C3 Hf3 Mo2 N2 (I4/mmm) | DFT-PBEsol | electronic density of states near the Fermi level (within about 0.2 eV) 0.422 states/eV per atom
Fe1 Li1 Se2 (I-42d) | DFT-PBEsol (remark: not the ground state) | electronic density of states near the Fermi level (within about 0.2 eV) 0.774 states/eV per atom | spin polarization near E_F -10.92 % | maximum site-projected spin moment 1.100 μ_B
CaWF6 (Fm-3m) | MS1 | electronic density of states near the Fermi level (within about 0.2 eV) 1.889 states/eV per atom
Hf3NbC2N2 (R3m) | DFT-r2SCAN | electronic density of states near the Fermi level (within about 0.2 eV) 0.271 states/eV per atom
Ga2 Hf6 Ni1 (P-62m), [0001] axis strained uniaxially by -1% | DFT-PBEsol | electronic density of states near the Fermi level (within about 0.2 eV) 1.014 states/eV per atom | uniaxial stress σ (positive in tension) -1.679 GPa
MnCu5P (P4/mmm) | MGGAC | electronic density of states near the Fermi level (within about 0.2 eV) 0.368 states/eV per atom | spin polarization near E_F -10.45 % | maximum site-projected spin moment 4.164 μ_B
RuNiAg5Al (Pmm2) | DFT-PBEsol | electronic density of states near the Fermi level (within about 0.2 eV) 0.743 states/eV per atom | spin polarization near E_F -19.32 % | maximum site-projected spin moment 0.486 μ_B
Hf4Ru3Co (Pmmm), -1% biaxial strain in the (001) plane | MS0 | electronic density of states near the Fermi level (within about 0.2 eV) 0.368 states/eV per atom | spin polarization near E_F 41.00 % | maximum site-projected spin moment 1.478 μ_B